First-principles data

Calculations on a sheet of OsTlOCl4 (C2/m) (1 layer) with r²SCAN+rVV10 (remark: doubtful) yield a work function φ of 6.6 eV.
With HSEsol, we obtain for a tetragonal Pt₄Ni₅(100) slab (I4/mmm) (11.7 Å slab) (remark: doubtful: the cells may be in different spin or electronic states, so their differences needn't come from the stated change) a work function φ of 4.6 eV.
Calculations on the (001) surface of IrNi2 (I4/mmm) (10.3 Å film) with r²SCAN yield a work function φ of 4.9 eV.
With GGA-PBEsol, we obtain for a tetragonal Ti₂MoNi(110) slab (P4/mmm) (4.4 Å slab) a work function φ of 4.4 eV.
Calculations on a rhombohedral AgCrTe₂(101̄0) slab (R3̄m) (5.7 Å slab) with MS1 yield a work function φ of 5.0 eV.
With HSE06, we obtain for an orthorhombic Au₃In₅Sb(010) slab (Imm2) (20.9 Å slab) a work function φ of 4.1 eV.
Calculations on the (110) surface of LuAg4 (I4/m) (9.4 Å film) with r²SCAN yield a work function φ of 4.2 eV.
With r²SCAN+SOC, we obtain for a rhombohedral HfTi₂C₂(112̄0) slab (R3̄m) (7.9 Å slab) a work function φ of 3.3 eV.
Calculations on the (010) surface of Mg2Ag3In (Cmmm) (20.8 Å film) with HSE06 yield a work function φ of 4.3 eV.
Calculations on a trigonal Ca₂Au₆Sb(101̄0) slab (P3̄m1) (5.5 Å slab) with GGA-PBEsol yield a work function φ of 3.9 eV.
Calculations on a thin (100)-oriented layer of Fe₂Pt₂Ni₅ (film thickness ~12 Å, plane indexed on the ordered lattice, Pd replacing the outermost Ni atoms) with GGA-PBEsol yield a work function φ of 5.2 eV.
Calculations on a free-standing 2D crystal of rhombohedral MgPt₃O₈ (R3̄m) (2 ML) with GGA-PBEsol yield a work function φ of 7.5 eV.
Calculations on a trigonal IrPt₂(101̄0) slab (P3̄m1) (7.2 Å slab) with MS0 yield a work function φ of 5.7 eV.
Calculations on a tetragonal Ti₃AuAl₂(110) slab (P4/mmm) (4.0 Å slab) with vdW-DF3-opt1 yield a work function φ of 4.2 eV.
Calculations on a thin (101̄0)-oriented layer of Ti₃In₃Al₂ (film thickness ~13 Å, plane indexed on the ordered lattice, Rh replacing the outermost Al atoms) with SOGGA yield a work function φ of 4.2 eV.
Calculations on a tetragonal V₃W₃N₄(110) slab (P4mm) (8.2 Å slab) with r²SCAN yield a work function φ of 3.5 eV.
Calculations on a tetragonal Ca₃Mg₂Ag(110) slab (P4/mmm) (10.5 Å slab) with MGGAC yield a work function φ of 3.0 eV.
With GGA-PBEsol, we obtain for a tetragonal Mg₄Sc₅Ni(101) slab (P4/mmm) (12.6 Å slab) a work function φ of 3.4 eV.
Calculations on a tetragonal Zr₃Co₂Cu(110) slab (P4/mmm) (4.5 Å slab) with GGA-PBEsol yield a work function φ of 3.7 eV.
With HSE06, we obtain for a rhombohedral La₂PtAl(112̄0) slab (R3m) (9.1 Å slab) a work function φ of 3.3 eV.
Calculations on an orthorhombic NbPtGe(010) slab (Pnma) (5.9 Å slab) with GGA-PBEsol yield a work function φ of 4.6 eV.
With GGA-PBEsol, we obtain for a trigonal Sr₂PtIn₆(0001) slab (P3̄m1) (12.6 Å slab) a work function φ of 4.2 eV.
With HSE06, we obtain for a cubic TiNiSb(110) slab (F4̄3m) (8.3 Å slab) a work function φ of 4.5 eV.
Calculations on a tetragonal CaSc₂Pt₃(101) slab (P4/mmm) (12.4 Å slab) with MS-B86bl yield a work function φ of 3.3 eV.
With r²SCAN, we obtain for an orthorhombic YIrGe(010) slab (Pnma) (6.4 Å slab) a work function φ of 3.9 eV.
Calculations on a monoclinic TaTi₂Si₃(100) slab (P2/m) (8.4 Å slab) with r²SCAN+SOC yield a work function φ of 3.6 eV.
With r²SCAN+D3(BJ)-ATM, we obtain for a free-standing 2D crystal of monoclinic Hf₂Ti₂VSe₁₀ (C2/m) (2 ML) a work function φ of 5.8 eV.
With TASK, we obtain for a monoclinic La₂PdIn₂(010) slab (C2/m) (4.0 Å slab) a work function φ of 2.8 eV.
Calculations on a tetragonal TiCoAgAl(110) slab (P4mm) (4.0 Å slab) with HSE06 yield a work function φ of 4.3 eV.
Calculations on a monoclinic LaCoAl(001) slab (P2₁/c) (10.1 Å slab) with r²SCAN yield a work function φ of 3.1 eV.
With r²SCAN, we obtain for a monoclinic Pd₈SbSe₂(110) slab (C2/m) (7.7 Å slab) a work function φ of 4.7 eV.
Calculations on a thin (101̄0)-oriented layer of Sc₃Pt₂Ga₃ (film thickness ~12 Å, plane indexed on the ordered lattice, Pd replacing the outermost Pt atoms) with GGA-PBEsol yield a work function φ of 3.6 eV.